First-principles data

formula	symmetry	case	functional	remark	result
Sb2AsS2	#12	-	HSE06	-	theoretical min. direct gap 0.84 eV
Ir4ZnB3	Pmmm	(001) surface	RPBE	on (001), C next to Zn, H to Ir and Zn	dissociative adsorption barrier of gas-phase CH4 (RPBE) 1.86 eV; RPBE transition-state energy for CH4 dissociation 1.86 eV
BaCu10P4	#12	interstitial Al atom (Al_i)	r2SCAN	with one Cu atom pushed out of its site, with the framework broken	binding energy of a single interstitial Al atom -0.02 eV
Y4OsTe	#62	-	r²SCAN+rVV10	-	bulk modulus K 62 GPa